First-principles data

formula & theory & remark & result \\
\hline
RhBi/BAs (001) Schottky contact & r2SCAN with HSE06 band edges & this method failed its lab check & Φ$_{Bn}$ 1.47 eV; Φ$_{Bp}$ 0.29 eV \\
P-6m2 MoC(10-10) on P63/mmc CuAlO2(10-10) & r2SCAN+rVV10 with HSE06 band edges & this method failed a lab check: a barrier's change between two metals on one substrate & Φ$_{Bn}$ 2.16 eV; Φ$_{Bp}$ 1.34 eV \\
Pm-3m NiAl(110) on P63/mmc MoS2(0001) & r2SCAN+rVV10 with HSE06 band edges & this method failed a lab check: a barrier's change between two metals on one substrate & Φ$_{Bn}$ 0.63 eV; Φ$_{Bp}$ 0.82 eV \\
a-Ti$_{0.6}$Zr$_{0.4}$O$_2$/InGaAs$_2$ stack & r2SCAN with hybrid band edges & a learned potential made the glass; this method failed its lab check & electron tunneling barrier 1.764 eV; hole tunneling barrier 2.683 eV \\
TiSi (210)/Si$_2$CN$_4$ (100) & r2SCAN+rVV10 & - & minimum interfacial distance 1.83 Å; interface dipole barrier -0.31 eV \\
BaF$_2$ (111)/HfN (100) & r2SCAN+rVV10 & an idealized interface; this method failed its lab check & inverse interfacial capacitance density in the static limit -1.4 m²/F; excess equivalent oxide thickness Δt$_{eq}$ with ions relaxed in the field -0.5 Å \\
a-Si$_{0.8}$Zr$_{0.2}$O$_2$/Ga$_2$AsSb stack & dielectric-dependent PBE0 & a learned potential made the glass; this method failed its lab check & calculated E$_g$,ins 8.981 eV \\
largely disordered CaMo on amorphous Al2O3 with 2 O/nm² between them & r²SCAN & a learned potential made the glass & electrode work function (WF) after interface cleavage 2.957 eV; rigid work of separation 3.340 J/m2 \\
Bi/F-terminated diamond (110) Schottky contact & r2SCAN with HSE06 band edges & this method failed its lab check & Φ$_{Bn}$ 0.79 eV; Φ$_{Bp}$ 4.51 eV \\
Sr$_3$SnO (110)/SnF$_3$ (110) & r2SCAN+rVV10 & this method failed a lab check: work of separation & interface separation energy 2.14 J/m2 \\
Cu host with Zr solute at T = 500 K & r²SCAN & - & ΔG$_{seg}$ (bulk → GB) -1.062 eV; E$_{seg}$,min -1.217 eV; volume increase per atom of solute in solid solution 11.840 Å^3 \\
PtCoO$_2$ (0001)/HfN (100) & r2SCAN+rVV10 & - & interface separation energy 5.23 J/m2; minimum interfacial distance 2.47 Å; work function of PtCoO$_2$ minus that of HfN 3.09 eV \\
Pnma BaCl2(100) on R-3m NaTmS2(0001) & r2SCAN+rVV10 with HSE06 band edges & 4f levels left out & barrier height for holes going from BaCl$_2$ to NaTmS$_2$ -2.70 eV; barrier height for electrons going from NaTmS$_2$ to BaCl$_2$ 0.39 eV \\
Si0.40625Ge0.59375/Si0.625Ge0.375 on Ge(001) & HSE06 + SOC & - & barrier height for electrons going from Si$_{0.40625}$Ge$_{0.59375}$ to Si$_{0.625}$Ge$_{0.375}$ -0.215 eV; barrier height for holes going from Si$_{0.40625}$Ge$_{0.59375}$ to Si$_{0.625}$Ge$_{0.375}$ 0.107 eV; calculated E$_g$(Si$_{0.40625}$Ge$_{0.59375}$) 0.710 eV; calculated E$_g$(Si$_{0.625}$Ge$_{0.375}$) 0.602 eV \\
single-layer α-In$_2$Se$_3$ (octahedral In down) on a Td-WTe$_2$ electrode & r2SCAN+rVV10 with HSE06 band edges & this method failed a lab check: a barrier's change between two contacts, against spectra & Φ$_{Bn}$ -0.143 eV; Φ$_{Bp}$ 1.68 eV \\
anatase-structured TiO$_2$ (001)/Pd (111) interface & r2SCAN+rVV10 & - & equilibrium interfacial distance d$_0$ 1.97 Å \\
Pbam PbZrO3(001) on Fd-3m ZnGa2O4(100) & r2SCAN+rVV10 with HSE06 band edges & - & barrier height for holes going from PbZrO$_3$ to ZnGa$_2$O$_4$ 2.13 eV; barrier height for electrons going from ZnGa$_2$O$_4$ to PbZrO$_3$ 1.24 eV \\
cubic ZrO$_2$ (110) (distorted by relaxation)/Ag (110) & r2SCAN+rVV10 & this method missed its lab check & film material's bulk static relative permittivity normal to the interface 37.8; high-frequency relative permittivity ε$_∞$ of the film's bulk crystal along the interface normal 5.33 \\
RuO$_2$/Cd$_2$SeTe (110) Schottky contact & r²SCAN & - & interface energy 0.16 J/m2 \\
Mo$_3$Pt deposited on a-ZrO$_2$ & r²SCAN & a learned potential made the glass; this method failed a lab check: effective work function on HfO₂ & Φ$_m$,eff 4.166 eV \\
Mg/InP (100) Schottky contact & r2SCAN with HSE06 band edges & this method failed a lab check: a barrier's change between two contacts on one III–V crystal; this method failed a lab check: a barrier's change between two nitrides or other such compounds on Si or Ge & Φ$_{Bn}$ -0.01 eV; Φ$_{Bp}$ 1.34 eV \\
In (101)/CaSnF$_6$ (01$\bar{1}$2) & r2SCAN+rVV10 & this method failed a lab check: work of separation & interface separation energy 0.20 J/m2 \\
PtSe$_2$ (0001)/TiSi (001) & r2SCAN+rVV10 & - & interface separation energy 1.02 J/m2; minimum interfacial distance 2.63 Å; work function of PtSe$_2$ minus that of TiSi 0.96 eV \\
single-layer WSSe (Se side down) on a TiS$_2$ electrode & r2SCAN+rVV10 & - & unrelaxed W$_{sep}$ 0.297 J/m2; monolayer–substrate separation 3.382 Å; contact work function 5.940 eV; vacuum level (VL) shift due to the added sheet 0.020 eV \\
Sb(0001) on Al2O3(100) (β-gallia structure) & r2SCAN+rVV10 & this method failed a lab check: a work of adhesion's change between two substrates & work of interfacial separation per unit area 0.26 J/m2; work of adhesion (capped at twice the metal surface energy) 0.26 J/m2; angle of contact 98 deg \\
2D heterostructure MoSTe/WSeS & r2SCAN+rVV10 with HSE06 band edges & - & barrier height for electrons going from WSeS to MoSTe 0.670 eV \\
V$_3$Sb (100)/MgF$_2$ (110) & r2SCAN+rVV10 & - & minimum interfacial distance 2.04 Å; interface dipole barrier -0.37 eV \\
PbSe (100)/SiO$_2$ (001) [P4$_1$2$_1$2] interface & r2SCAN+rVV10 with HSE06 band edges & - & barrier height for holes going from PbSe to SiO$_2$ 3.88 eV \\
two-layer MnCoTe$_4$ & r2SCAN+rVV10 & this method failed a lab check: work of separation & separation work 0.50 J/m2 \\
P-4m2 CdZnTe2(001) [zincblende (100)] on P-4m2 HgCdTe2(001) [zincblende (100)], fit 2 & r2SCAN+rVV10 & not checked against measurements & barrier height for holes going from CdZnTe$_2$ to HgCdTe$_2$ -0.10 eV; barrier height for electrons going from HgCdTe$_2$ to CdZnTe$_2$ 0.96 eV \\
junction between In$_{0.625}$Ga$_{0.375}$As$_{0.0625}$Sb$_{0.9375}$ and InAs$_{0.25}$Sb$_{0.75}$ on a (001) InAs$_{0.25}$Sb$_{0.75}$ substrate & HSE06 + SOC & a layer has next to no gap & barrier height for electrons going from In$_{0.625}$Ga$_{0.375}$As$_{0.0625}$Sb$_{0.9375}$ to InAs$_{0.25}$Sb$_{0.75}$ -0.153 eV; barrier height for holes going from In$_{0.625}$Ga$_{0.375}$As$_{0.0625}$Sb$_{0.9375}$ to InAs$_{0.25}$Sb$_{0.75}$ 0.115 eV; calculated E$_g$(In$_{0.625}$Ga$_{0.375}$As$_{0.0625}$Sb$_{0.9375}$) -0.013 eV; calculated E$_g$(InAs$_{0.25}$Sb$_{0.75}$) -0.051 eV \\
Fm-3m YN(100) on R-3c Fe2O3(10-11) & r2SCAN+rVV10 with HSE06 band edges & - & barrier height for holes going from YN to Fe$_2$O$_3$ 1.72 eV; barrier height for electrons going from Fe$_2$O$_3$ to YN -0.66 eV \\